LiRbGeF₆ (11-20) (P312) (5.2 Å thick film) was studied in PBEsol, where its ionization energy equals 9.0 eV.
A B atom occupying a N lattice site (next to 2 Ti and 4 V) in V₃Ti₃Zr₂N₄ (Pm) (1 out of 8) was studied in r2SCAN, where its density of states within about 0.4 eV of the Fermi level equals 0.589 states/eV per atom.
A Mo atom occupying a Ge lattice site in FeGe₂ (I4/mcm) (1 out of 16) was studied in PBEsol+DMFT, where its largest lasting moment of a d shell in the paramagnet equals 1.056 μB and its largest instantaneous moment of a d shell equals 1.954 μB.
Within r2SCAN+D3(BJ)-ATM, Ti₅Se₄ (101) (I4/m) (12.9 Å thick film) is found to have a density of states within about 0.2 eV of the Fermi level of 0.842 states/eV per atom.
Neutral S on the Sn site (next to 4 S and 2 Se) in Sn₃TiS₆Se₂ (C2) (supercell size: 24 atoms) was studied in r2SCAN-L, where its computed widest gap near the Fermi level equals 0.534 eV and its computed gap between filled and empty levels equals 0.534 eV.
Within r2SCAN+SOC, a neutral Y-on-In antisite (next to 6 Rh) in Y2Rh3PdIn2 (P3m1) (32-atom cell, from the pure elements) is found to have a formation energy of -0.3 eV.
Ac₂MgO₄ (100) (I4/mmm) (7.9 Å thick film) was studied in HISS, where its computed smallest direct gap equals 4.157 eV.
A thin film exposing the (111) face of Rh₃Ir (~11 Å thick, outermost Ir replaced by Co) was studied in PBEsol, where its net magnetic moment equals 0.3 μB/atom.
A Lu atom occupying a Sr lattice site (10-fold site) in palmierite-type V₂Sr₃O₈ (1 out of 6) was studied in r2SCAN+D3(BJ)-ATM, where its net spin moment of the cell equals 1 μB and its largest spin moment on one atom equals 0.724 μB.
A neutral vacant O site (next to 1 Ir) in IrLa₆O₁₂ (R-3) (38-atom simulation cell, with respect to the elemental phases) was studied in PBEsol, where its formation energy equals 3.1 eV.
Within r2SCAN, Ta4Pd (P-1) is found to have a density of states within about 0.4 eV of the Fermi level of 0.813 states/eV per atom, a shear modulus (Hill average) of 65.73 GPa, a Young's modulus (Hill average) of 178.3 GPa, a Poisson's ratio (Hill average) of 0.357, a longitudinal speed of sound in a polycrystal of 4.317 km/s and a transverse speed of sound in a polycrystal of 2.038 km/s.
Within PBEsol, Fe15Co (Pm-3m) is found to have a lattice constant a of 5.581 Å.
Neutral interstitial H in In₄Zn₃AgBa₂ (P-4m2) (30-atom simulation cell, with respect to the elemental phases) was studied in AM05 (remark: doubtful: it includes the strain energy of another functional's geometry), where its formation energy equals -0.2 eV.
Within mBEEF, ZnInGaSe3Te (P1) is found to have a computed widest gap near the Fermi level of 1.614 eV and a computed gap between filled and empty levels of 1.614 eV.
Within PBEsol, PbMnTeO₆ (P312) (remark: not the ground state; without LO-TO splitting) is found to have a highest zone-center phonon frequency of 657 cm-1.
ReUB₄ (010) (Cmmm) (13.9 Å thick film) was studied in HSE06, where its work function equals 3.1 eV.
Within PBEsol, MgAgSr₆ (Fmmm) (remark: doubtful: it relaxed to a cell whose proportions differ from the given one's by over 8%) is found to have a density of states within about 0.4 eV of the Fermi level of 1.048 states/eV per atom.
Within PET-OMat-S (machine-learned potential), Zn₂AuY₃ (P-3m1) is found to have a volume of 23 Å³/atom.
A 2D form of ReW₂S₄Se₂ (Cm) (2-layer stack) was studied in rVV10, where its cleavage energy equals 0.5 J/m2.
An In atom occupying a Ga lattice site (site 1 of 2) in Ga₂Ir₂Fe₂TiHf (P-4m2) (1 out of 8) was studied in r2SCAN, where its computed gap between filled and empty levels equals 0.150 eV.
A 2D form of LiO₂Cl (P4₂/ncm) (1-layer) was studied in HSE06+D3, where its cleavage energy equals 0.2 J/m2.
CsAgBr2 (P4/nmm) was studied in MS-B86bl, where its formation energy equals -1.1 eV/atom.
The (11-20) surface of Cu2FeAlO4 (P-3m1) (7.0 Å film) was studied in HSE06, where its computed band gap equals 1.5 eV.
Pb₅Sr₃O₈ (Cm) was studied in vdW-DF-C09 (remark: doubtful: it includes the strain energy of another functional's geometry), where its energy of mixing from PbO and SrO in the Pbcm structure equals 13.86 meV/atom.